Computed values

B_ad on free-standing ML 2H-WSe<sub>2</sub> by rev-vdW-DF2 (remark: the same atoms are lower as another defect; not checked against measurements) => binding energy of the free neutral atom to the sheet (positive if bound) 2.15 eV